First-principles data

compound, symmetry, case, theory, remark, result
tetragonal Zn2K3F7, "I4/mmm, no. 139", +2.4% biaxial strain in the (100) plane, r2SCAN+D3(BJ), -, "average ε_∞ 2.144; n_avg (long-wavelength limit, mean over directions) 1.464"
monoclinic Zn2Mg4S4TeSe, "Cm, no. 8", -, DFT (PBEsol), -, "average ε_∞ 5.221; n_avg (long-wavelength limit, mean over directions) 2.285"
monoclinic ZnCa2Sr3N3Cl3, "Cm, no. 8", -, r2SCAN meta-GGA, -, "average ε_∞ 4.446; n_avg (long-wavelength limit, mean over directions) 2.108"
Ag2SeI4, I4/m, on the lattice of Ag2TeI4, EV93, -, "average ε_∞ 5.905; n_avg (long-wavelength limit, mean over directions) 2.430"
AuBO2, Cc, -, DFT (PBEsol), doubtful, "average ε_∞ 4.753; n_avg (long-wavelength limit, mean over directions) 2.180"
tetragonal TiHfN2O, "I4mm, no. 107", -0.8% biaxial strain in the (110) plane, DFT (PBEsol), doubtful, "average ε_∞ 7.526; n_avg (long-wavelength limit, mean over directions) 2.743"
orthorhombic ordered Mg0.2Zn0.8Se0.2Te0.8, "Imm2, no. 44", +1.2% uniaxial strain along [001], DFT (PBEsol), doubtful, "average ε_∞ 8.049; n_avg (long-wavelength limit, mean over directions) 2.837"
trigonal SnYRbBr6, "P312, no. 149", on the lattice of RbScSnBr6, r2SCAN meta-GGA, -, "average ε_∞ 3.279; n_avg (long-wavelength limit, mean over directions) 1.811; birefringence (n_e − n_o) -0.172"